Formula, Space group, System, Method, Result, experiment
YZnGa5, P4/mmm, "tin substitutional on gallium (11-fold site), 1 in 20", optPBE-vdW, DOS near EF (about ±0.4 eV) 0.371 states/eV per atom, -
TiCo2Sn, P4/mmm, -, LDA, net magnetic moment μ 0.3 μ_B/atom, "TiCo2Sn (Heusler, L2_1, Fm-3m): saturation moment per atom = 0.472 μB"